[r2SCAN] BN (space group #216), 90-degree Shockley partial, slip vector 1/6⟨112⟩ on (111), dislocation line ∥ ⟨110⟩, minimum-energy core of those found, 12 Å between the two cores of the dipole (remark: not checked against measurements): smallest bond angle in the boron-core dislocation structure = 86 deg, largest bond angle in the B core = 129 deg, min. ΔV_Voronoi/V_bulk, B core = -6.7 %, maximum Voronoi volumetric strain of an atom at the B core, relative to bulk = 13.0 %
[r2SCAN] ZnTe (space group #216), 90-degree Shockley partial, Burgers vector 1/6⟨112⟩, line along ⟨110⟩, glide plane (111), core structure: glide set, unreconstructed, dipole array with cores 20 Å apart (remark: not checked against measurements): smallest bond angle in the tellurium-core dislocation structure = 97 deg, largest bond angle in the Te core = 121 deg, min. ΔV_Voronoi/V_bulk, Te core = -3.6 %, maximum Voronoi volumetric strain of an atom at the Te core, relative to bulk = 7.8 %
[r2SCAN] GaN (space group #186), 30° Shockley partial on (0001), Burgers vector 1/3⟨1-100⟩, line along ⟨11-20⟩, glide plane (0001), core structure: Ga core: glide set, with its core atoms paired along the line; N core: glide set, unreconstructed, dipole array with cores 15 Å apart (remark: not checked against measurements; the cell has little or no gap, so it may not be converged): smallest bond angle in the gallium-core dislocation structure = 89 deg, largest bond angle in the Ga core = 126 deg
[r2SCAN] ZnSe (space group #216), perfect dislocation with an angle of 60° between Burgers vector and line direction, Burgers vector 1/2⟨110⟩, line along ⟨110⟩, glide plane (111), core structure: glide set, with a 5/7 ring and a single period, dipole array with cores 20 Å apart (remark: not checked against measurements): smallest bond angle in the selenium-core dislocation structure = 85 deg, largest bond angle in the Se core = 133 deg, min. ΔV_Voronoi/V_bulk, Se core = -6.7 %, maximum Voronoi volumetric strain of an atom at the Se core, relative to bulk = 12.6 %
[r2SCAN] GaP (space group #216), Frank partial bounding an intrinsic stacking fault, Burgers vector 1/3⟨111⟩, line along ⟨110⟩, fault plane (111), core structure: 5/7 ring, with every atom fourfold, dipole array with cores 16 Å apart (remark: not checked against measurements; the cell has little or no gap, so it may not be converged): smallest bond angle in the gallium-core dislocation structure = 81 deg, largest bond angle in the Ga core = 140 deg
[r2SCAN] GaSb (space group #216), perfect dislocation with an angle of 60° between Burgers vector and line direction, Burgers vector 1/2⟨110⟩, line along ⟨110⟩, glide plane (111), core structure: glide set, with a 5/7 ring and a single period, dipole array with cores 21 Å apart (remark: not checked against measurements): smallest bond angle in the antimony-core dislocation structure = 82 deg, largest bond angle in the Sb core = 139 deg, min. ΔV_Voronoi/V_bulk, Sb core = -6.8 %, maximum Voronoi volumetric strain of an atom at the Sb core, relative to bulk = 11.2 %
[r2SCAN] InP (space group F-43m), 90° Shockley partial, Burgers vector 1/6⟨112⟩, line along ⟨110⟩, glide plane (111), core structure: glide set, with the single-period reconstruction, dipole array with cores 20 Å apart (remark: not checked against measurements): smallest bond angle in the phosphorus-core dislocation structure = 97 deg, largest bond angle in the P core = 133 deg, min. ΔV_Voronoi/V_bulk, P core = -6.5 %, maximum Voronoi volumetric strain of an atom at the P core, relative to bulk = 4.7 %
[r2SCAN] SiC (space group #216), Frank partial bounding an intrinsic stacking fault, (111) stacking fault bounded by 1/3⟨111⟩ partials running along ⟨110⟩, minimum-energy core found, arrayed dipoles with a core-to-core spacing of 13 Å (remark: not checked against measurements; the cell has little or no gap, so it may not be converged): smallest bond angle in the silicon-core dislocation structure = 77 deg, largest bond angle in the Si core = 150 deg
[r2SCAN] ZnS (space group #216), 90-degree Shockley partial, slip vector 1/6⟨112⟩ on (111), dislocation line ∥ ⟨110⟩, minimum-energy core of those found, 18 Å between the two cores of the dipole (remark: not checked against measurements): smallest bond angle in the sulfur-core dislocation structure = 97 deg, largest bond angle in the S core = 120 deg, min. ΔV_Voronoi/V_bulk, S core = -3.1 %, maximum Voronoi volumetric strain of an atom at the S core, relative to bulk = 8.0 %
[r2SCAN] BAs (space group #216), non-dissociated screw dislocation, Burgers vector 1/2⟨110⟩, line along ⟨110⟩, core structure: glide set, reconstructed with a double period, dipole array with cores 17 Å apart (remark: not checked against measurements): minimum bond angle in the dislocation core = 88 deg, widest bond angle at the dislocation core = 129 deg, minimum relative change in atomic Voronoi volume at the dislocation core, relative to bulk = -5.3 %, maximum change in atomic Voronoi volume relative to bulk at the dislocation core = 17.3 %
[r2SCAN] CdTe (space group F-43m), perfect screw dislocation, Burgers vector 1/2⟨110⟩, line along ⟨110⟩, core structure: shuffle set, in the middle of a six-membered ring, dipole array with cores 23 Å apart (remark: not checked against measurements): minimum bond angle in the dislocation core = 89 deg, widest bond angle at the dislocation core = 134 deg, minimum relative change in atomic Voronoi volume at the dislocation core, relative to bulk = -2.9 %, maximum change in atomic Voronoi volume relative to bulk at the dislocation core = 0.7 %
[r2SCAN] AlP (space group F-43m), perfect 60° dislocation, Burgers vector 1/2⟨110⟩, line along ⟨110⟩, glide plane (111), core structure: shuffle set, with a fivefold column, dipole array with cores 18 Å apart (remark: not checked against measurements): smallest bond angle in the aluminum-core dislocation structure = 76 deg, largest bond angle in the Al core = 147 deg, min. ΔV_Voronoi/V_bulk, Al core = -8.2 %, maximum Voronoi volumetric strain of an atom at the Al core, relative to bulk = 6.5 %